Calculated properties

In experiments on unstrained CuAlTe2 (I-42d), the band gap is 2.06 eV (approximate).
Task: estimate the PBEsol result for CuAlTe2 (space group I-42d) (-1.5% biaxial strain in the (100) plane).
Answer: theoretical band gap 1.19 eV

Q: What does LDA give for the Mg-Zn-Cu compound Mg$_2$ZnCu$_3$ (space group R$\bar{3}$m, no. 166)?
A: The heat of formation is -0.18 eV per atom.